| formula | symmetry | method | result |
|---|---|---|---|
| Ba2S3 | I41md | r2SCAN+U | high-frequency dielectric constant ε∞ 4.90 |
| MgKBO3 | P213 | r2SCANh | high-frequency dielectric constant ε∞ 2.33; frequency of the lowest Γ-point optical mode 102 1/cm; highest optical phonon frequency for q → 0 including the nonanalytic term 1412 1/cm |
| Mg2VN3 | Cmc21 | DFT-r2SCAN | high-frequency dielectric constant ε∞ 5.69; frequency of the lowest Γ-point optical mode 202 1/cm; highest optical phonon frequency for q → 0 including the nonanalytic term 928 1/cm; average polar-mode frequency ⟨ω⟩ 435 1/cm |
| AgLa3GeS7 | P63 | DFT-r2SCAN | high-frequency dielectric constant ε∞ 6.71; frequency of the lowest Γ-point optical mode 35 1/cm; highest optical phonon frequency for q → 0 including the nonanalytic term 429 1/cm; maximum principal static relative permittivity 16.2 |
| chalcopyrite MgGeAs2 | - | DFT-r2SCAN | high-frequency dielectric constant ε∞ 9.93 |
| VIn3O6 | R-3 | PBEsol+U, on the structure from r2SCAN+U | high-frequency dielectric constant ε∞ 5.30 |
| X2-Dy2SiO5 | - | PBE0 | high-frequency dielectric constant ε∞ 3.17; frequency of the lowest Γ-point optical mode 54 1/cm; highest optical phonon frequency for q → 0 including the nonanalytic term 1053 1/cm |
| Ti2ThO6 | C2/c | DFT-HSE06 | high-frequency dielectric constant ε∞ 4.79; frequency of the lowest Γ-point optical mode 75 1/cm; highest optical phonon frequency for q → 0 including the nonanalytic term 833 1/cm |